Calculated properties

| crystal | space group | system | theory | remark | substitution energy [eV] |
|---|---|---|---|---|---|
| trigonal Zr₆FeTe₂ (zirconium iron telluride) | P31m, #157 | Br_Te defect, substitution level 1/6 | r2SCAN | - | 1.43 |
| cubic Ba₂PbHfO₆ (barium lead hafnium oxide) | Fm3̄m, #225 | Ta_Pb defect, substitution level 1/4 | r2SCAN | - | -6.61 |
| trigonal ordered Ta₀.₅Nb₀.₅C | P3m1, #156 | vanadium on the Ta site, substitution level 1/9 | PET-OMAD-S (machine-learned potential) | - | 0.27 |
| orthorhombic CdMgSSe | Pmm2, #25 | P_S defect, substitution level 1/8 | PET-OMat-S (machine-learned potential) | - | 2.25 |
| orthorhombic GaAlPAs | Pmm2, #25 | Zn_Ga defect, substitution level 1/8 | PBEsol | - | 0.86 |
| rhombohedral InAl₂BSb₄ | R3m, #160 | Be_B defect, substitution level 1/4 | LDA | - | -1.84 |
| HInO2 | Pmn21 | F substituting for O (4-fold site), 1 in 16 | PBE | - | -0.36 |
| rhombohedral intermetallic Zr₂IrAuSn₂ | R3m, #160 | Ru_Ir defect, substitution level 1/4 | PBEsol | - | 1.38 |
| tetragonal NbSiAs | P4/nmm, #129 | Cu_Si defect, substitution level 1/8 | SevenNet-0 (machine-learned potential) | - | 0.84 |
| cubic ordered Cd₀.₇₅Zn₀.₂₅Se | P4̄3m, #215 | Au_Zn defect, substitution level 1/4 | r2SCAN | - | 2.58 |
| orthorhombic TiNiSi₂ (titanium nickel silicide) | Pmmm, #47 | Zn_Ni defect, substitution level 1/8 | PBEsol | - | 0.78 |
| cubic perovskite CsCdF3 | Pm-3m | In substituting for Cd, 1 in 8 | PET-OMat-S (machine-learned potential) | - | -0.55 |
| tetragonal VRuN (vanadium ruthenium nitride) | I4̄m2, #119 | O_N defect (next to 2 Ru and 4 V), substitution level 1/10 | r2SCAN | - | -1.56 |
| HfWCGe | R3m | N substituting for C, 1 in 7 | r2SCAN | - | -0.40 |
| SnGeSi | P-3m1 | Ga substituting for Si, 1 in 8 | r2SCAN | doubtful: it includes the strain energy of another functional's geometry | -0.21 |
| tetragonal molybdenum digermanide | - | W_Mo defect, biaxial ε∥ = +1% on (001), doping level 1/9 | PBEsol | - | 0.63 |
| triclinic GeSi₅ | P1̄, #2 | As_Ge defect, substitution level 1/4 | optB88-vdW | - | 0.54 |
| monoclinic HfZr₂TiSi₄ (hafnium zirconium titanium silicide) | Pm, #6 | W_Zr defect (site 1 of 2), substitution level 1/8 | r2SCAN+SOC | doubtful: it includes the strain energy of another functional's geometry | 2.23 |
| cubic intermetallic LiPt₂ | Fd3̄m, #227 | Mg_Li defect, substitution level 1/8 | PBE | - | -0.75 |
| trigonal ordered ScTe₀.₅Se₀.₅ | P3m1, #156 | I_Te defect (site 2 of 3), substitution level 1/9 | PET-OMat-S (machine-learned potential) | doubtful: it includes the strain energy of another functional's geometry | 0.94 |
| rhombohedral ScInGa₂O₆ (scandium indium gallium oxide) | R3, #146 | Si_In defect, substitution level 1/4 | PBE | - | -0.45 |
| trigonal WMoSeSTe₂ | P3m1, #156 | As_Se defect, substitution level 1/4 | PET-OMat-S (machine-learned potential) | doubtful: it includes the strain energy of another functional's geometry | 1.21 |
| half-Heusler TiPtGe | F4̄3m, #216 | In_Ge defect, substitution level 1/8 | MACE-MPA-0 (machine-learned potential) | - | 0.80 |
| triclinic Si₄CGe₃ | P1, #1 | B_C defect, substitution level 1/4 | PBE | doubtful: it includes the strain energy of another functional's geometry | -0.95 |